formula  case  method  remark  ΔE_vac relative to the adsorbate-free surface [eV]
α-cristobalite SiO2(101) with 4.9 single silanols per nm²  adsorbed product of the step O-W(NtBu)2(NMe2)* + H2O → O-W(NtBu)2(OH)* + HNMe2 (earlier: W(NtBu)2(NMe2)2 binds at O-H and loses NMe2 as HNMe2), coverage 0.61 per nm²  r2SCAN on r2SCAN+rVV10 geometries  the product may have lower forms  -0.34